According to r2SCAN meta-GGA, N3 Sc1 Zr2 [#12] (spin-orbit: if heavy) has a resistivity at 300 K of a square wire 8 nm wide in r2SCAN, with any correction for spin-orbit coupling of 31.2 μΩ cm. At the HSE06 hybrid DFT level, fergusonite LuNbO4 [C2/c] shows a theoretical least direct gap of 5.42 eV, a density of 7.73 g/cm³ and an energy above competing phases of -90 meV/atom. According to r2SCAN meta-GGA, Er2 Ge1 Ni1 [#38] has a density of 9.34 g/cm³, an energy above competing phases of 50 meV/atom and a states at Fermi level of 0.54 per eV per atom. At the r²SCAN+U level, InMoO4 [Cmmm] shows a volume of 12.1 Å³/atom. According to r²SCAN+rVV10, Bi1 O2 Rb1 [#15] has a shear modulus of 17 GPa and a Young's modulus of 44 GPa. At the r²SCAN, harmonic level, C1 Ca1 Co1 [#131] shows a lowest optical phonon at Γ (negative if imaginary) by r2SCAN of 122 cm⁻¹, a highest phonon at Γ without the LO shift by r2SCAN of 763 cm⁻¹, a lowest phonon among the waves that double the cell (negative if imaginary) by r2SCAN of 66 cm⁻¹, a most imaginary phonon (negative, or 0 if there is none) by r2SCAN of 0 cm⁻¹, a top of the phonon spectrum by r2SCAN of 838 cm⁻¹ and a mean phonon frequency by r2SCAN of 312 cm⁻¹. According to r2SCAN meta-GGA, As1 Pd1 Sb1 [#198] has a net moment of 0.00 μB/atom. According to r²SCAN+rVV10, Hf2 Te1 [#12] has a ratio of the second-greatest to the greatest of the three principal plasma energies of 0.62, a share of sunlight that a flat surface absorbs of 51 %, a transmittance of daylight through a film 200 nm thick of 0.00 %, a plasmonic quality −ε1/ε2 at 555 nm of 0.00, a reflectance at 555 nm of 46 % and a contrast of the reflectance between polarisations at 555 nm of 2 points. At the r2SCAN meta-GGA level, Co5 Fe5 Mo2 Y1 [#2] shows a largest atomic moment of 2.95 μB, a magnetisation of 1.35 T, a size of the spin polarisation at Fermi level of 22 % and a lead of parallel spins over the best other order of 47 meV per magnetic atom. According to r²SCAN+rVV10, the (110) surface of Ba8P5Br [I-4] (remark: may be polar) has a surface energy of 0.66 J/m2. At the HSE06+D3 level, AgCd2AlTe4 [I-42m] shows a volume of 31.3 Å³/atom. According to Boltzmann equation in r²SCAN+rVV10, Ga2 Mg2 S4 Se1 [#164] has a share of the lattice thermal conductivity that is tunnelling between modes at 300 K by the Boltzmann equation in r2SCAN of 1.75 %, a ratio of the best direction's lattice thermal conductivity to the worst's at 300 K by the Boltzmann equation in r2SCAN of 8.98, a lattice thermal conductivity in its worst direction at 300 K by the Boltzmann equation in r2SCAN of 1.46 W/(m K), a mean width of the phonons, as a share of their frequency, at 300 K by the Boltzmann equation in r2SCAN of 1.51 % and a mean lattice thermal conductivity in r2SCAN with dispersion forces at 300 K of 9.24 W/(m K). At the Boltzmann equation in r²SCAN, with P's mass set to 50.9 level, wurtzite-derived Zn2PN3 (temperature: 300, mass of: P, mass: 50.9) shows a share of the lattice thermal conductivity that is tunnelling between modes at 300 K by the Boltzmann equation in r2SCAN, with one element's mass changed of 0.63 %, a share of the heat-carrying phonons' scattering that is by four-phonon collisions at 300 K by the Boltzmann equation in r2SCAN, with one element's mass changed of 4.3 %, a free path beyond which half of the heat is carried at 300 K by the Boltzmann equation in r2SCAN, with one element's mass changed of 299.8 nm, a lattice thermal conductivity along a at 300 K by the Boltzmann equation in r2SCAN, with one element's mass changed of 29.89 W/(m K), a lattice thermal conductivity along b at 300 K by the Boltzmann equation in r2SCAN, with one element's mass changed of 27.60 W/(m K) and a lattice thermal conductivity along c at 300 K by the Boltzmann equation in r2SCAN, with one element's mass changed of 33.18 W/(m K). According to r2SCAN meta-GGA, HoMoN2 [Pnma] (remark: 4f moments left out) has a net moment of 0.00 μB/atom. At the HSE06 hybrid DFT level, Al1 Cd1 S1 Sb1 [#31] shows a least vertical distance from the electrons' band to the next, near its edge, in HSE06, up to 5 eV of 0.74 eV. At the r2SCAN meta-GGA level, Cd3 Ni2 Sc2 [#65] shows an energy of formation of -0.34 eV/atom. According to r2SCAN meta-GGA, thortveitite-type Zn2V2O7 has a net moment of 0.00 μB/atom. At the r²SCAN, with independent particles level, Cu1 La1 Zn1 [#74] shows a film's extinction coefficient k at 365 nm of 2.69 and a film's refractive index n at 365 nm of 1.66. At the perturbation theory (r²SCAN) level, CdAlBiTe [Pca21] (temperature: 300, bands: hse06, carriers: electrons, doping: 19) shows an electronic permittivity, as AMSET was given it of 10.4. At the r2SCAN meta-GGA level, Ge3 Ni4 Si1 [#11] shows a shear modulus of 75 GPa and a Young's modulus of 195 GPa. According to HSE06 hybrid DFT, Br1 Nd1 Si1 [#164] (remark: 4f moments left out) has a net moment of 0.00 μB/atom. According to r2SCAN meta-GGA, Ba2 Cu6 P3 [#189] has a resistivity at 300 K of a square wire 8 nm wide in r2SCAN, with any correction for spin-orbit coupling of 24.9 μΩ cm, a Drude lifetime of the electrons at 300 K in r2SCAN, with any correction for spin-orbit coupling of 28.3 fs, a phonon-limited resistivity at 77 K by Ziman's formula in r2SCAN, with any correction for spin-orbit coupling of 5.79 μΩ cm, a plasma energy in r2SCAN, with any correction for spin-orbit coupling of 2.39 eV, a rise of the phonon-limited resistivity with temperature at 300 K in r2SCAN, with any correction for spin-orbit coupling of 0.353 % per K and a ratio of the highest to the lowest resistivity by direction in r2SCAN, with any correction for spin-orbit coupling of 14.15. According to r²SCAN+rVV10, the (20-1) facet of C1 K2 N2 [#12] has a surface energy of 0.38 J/m2. According to HSE06 hybrid DFT, Cd2 Cu1 Ga1 S4 [#121] has an energy of formation of -0.73 eV/atom.